According to GGA-PBE, CdZnGa4O8 in F-43m (+2.4% uniaxial strain along [110], other dimensions held) (remark: doubtful) has a hole conductivity effective mass (directional harmonic mean) of 1.957 m_0.
At the GGA-PBEsol level, In2GaAlO6 in R3 (remark: doubtful) shows a hole conductivity effective mass (directional harmonic mean) of 1.862 m_0.
According to r²SCAN, a sheet of HfSn3Se6S2 (-0.75% biaxial strain in its plane) (remark: doubtful) has a hole conductivity effective mass (directional harmonic mean) of 0.579 m_0.
At the r²SCAN level, CdMg3O4 in P-4m2 (remark: doubtful) shows a hole conductivity effective mass (directional harmonic mean) of 1.393 m_0.
At the r²SCAN+rVV10 level, cerussite (lead(II) carbonate) in Pnma (+2% equibiaxial strain in (001), other strain components zero) shows a hole conductivity effective mass (directional harmonic mean) of 1.681 m_0, an energy difference ΔE with respect to the unstrained lattice of 4.217 meV atom⁻¹ and an average in-plane normal stress (+ tensile, − compressive) of 2.889 GPa.
According to r²SCAN+rVV10, Ge3SnZr2O9 in Cmmm (under 12 GPa) (remark: doubtful) has a hole conductivity effective mass (directional harmonic mean) of 1.426 m_0.
According to r²SCAN, GaAl2N3 in C222 (+3% biaxial strain in the (100) plane, other dimensions held) has a hole conductivity effective mass (directional harmonic mean) of 0.596 m_0, an energy difference ΔE with respect to the unstrained lattice of 25.98 meV atom⁻¹ and an average in-plane normal stress (+ tensile, − compressive) of 12.31 GPa.
At the GGA-PBE level, sinoite (disilicon dinitride oxide) (-2% uniaxial deformation along [100]) (remark: doubtful) shows a hole conductivity effective mass (directional harmonic mean) of 2.829 m_0.
According to GGA-PBE, YSc2GaN4 in P4/mmm has a hole conductivity effective mass (directional harmonic mean) of 0.341 m_0.
According to r²SCAN+D3(BJ), LaYAl2O6 in R32 (remark: doubtful) has a hole conductivity effective mass (directional harmonic mean) of 1.038 m_0.
At the GGA-PBE level, BiAl3O6 in R3 shows a hole conductivity effective mass (directional harmonic mean) of 1.896 m_0, an arithmetic mean of the Voigt and Reuss shear moduli of 86.56 GPa, an isotropic Young's modulus in the Voigt–Reuss–Hill (VRH) scheme of 222.4 GPa, a C11 of 333.2 GPa and a C12 of 138.3 GPa.
At the r²SCAN level, divanadium pentoxide (V2O5) in Cm (at the lattice parameters of Ta2O5) (remark: doubtful) shows a hole conductivity effective mass (directional harmonic mean) of 1.587 m_0.
At the DFT-LDA level, MgLaScO4 in I4mm (remark: doubtful) shows a hole conductivity effective mass (directional harmonic mean) of 2.951 m_0.
At the GLLB-SC level, HfTi3O8 in Immm (+0.75% biaxial strain parallel to (001)) shows a hole conductivity effective mass (directional harmonic mean) of 2.322 m_0.
At the LAK level, GaAlBN3 in P3m1 (under 3 GPa) shows a hole conductivity effective mass (directional harmonic mean) of 0.596 m_0.
At the mBJ level, BaSr2Hf3O9 in P-3m1 shows a hole conductivity effective mass (directional harmonic mean) of 1.507 m_0.
According to GGA-PBEsol, La2MnSnO6 in C2/m (remark: doubtful) has a hole conductivity effective mass (directional harmonic mean) of 1.172 m_0.
According to GGA-PBEsol, Sn4Se5S3 in Cm (-2% biaxial strain parallel to (010)) (remark: doubtful) has a hole conductivity effective mass (directional harmonic mean) of 0.628 m_0.
At the GGA-PBEsol level, Cd4Te3Se in P-43m (+1.8% [001]/[110] shear strain) shows a hole conductivity effective mass (directional harmonic mean) of 0.136 m_0, an energy difference ΔE with respect to the unstrained lattice of 0.684 meV atom⁻¹ and a shear component of the stress tensor of 0.360 GPa.
According to GGA-PBEsol, SnCO4 in Cc (remark: doubtful) has a hole conductivity effective mass (directional harmonic mean) of 7.468 m_0.
According to DFT-LDA, MgZnO2 in Pmc21 (+1.6% uniaxial strain along [100], other dimensions held) has a hole conductivity effective mass (directional harmonic mean) of 1.014 m_0, an energy difference ΔE with respect to the unstrained lattice of 1.925 meV atom⁻¹ and a uniaxial stress (tension positive) of 3.294 GPa.
According to GGA-PBEsol, SrBaHfTiO6 in P4/mmm (remark: doubtful) has a hole conductivity effective mass (directional harmonic mean) of 1.368 m_0.
At the GGA-PBEsol level, Ga2Al2PAs3 in Cm (-1% uniaxial deformation along [100]) shows a hole conductivity effective mass (directional harmonic mean) of 0.198 m_0, an energy difference ΔE with respect to the unstrained lattice of 0.994 meV atom⁻¹ and a uniaxial stress (tension positive) of -1.327 GPa.
According to PW91, CsYOS in Pmm2 has a hole conductivity effective mass (directional harmonic mean) of 0.931 m_0.